Computed values

Compound, System, Theory, Remark, Magnitude of the difference between its faces' vacuum levels [eV], "Change in ionisation energy from the bare film (from the bulk band edge, mean of both faces) [eV]"
M-phase (P21/c) Hf₀.₅Zr₀.₅O₂ (111) film with 5 layers of metal ions and vacuum on both sides, "alternately stacked Hf and Zr planes, 1 × (3 O removed, 2 N put in their place) per side per 49 Å² cell", r²SCAN+rVV10, not checked against measurements, 0.04, -0.64